r²SCAN run on Mn4GaAlC2 (P-6m2, #187), (0001) slab, top layer Mn, then C, Mn and Al finished: work function = 4.7 eV
PBE0 run on ferroelectric orthorhombic hafnium(IV) oxide, O_i-Si_Hf pair (remark: some electrons of Si_Hf–O_i(-4) may be the host's own) finished: transition level above valence band (-2/-4) = 5.78 eV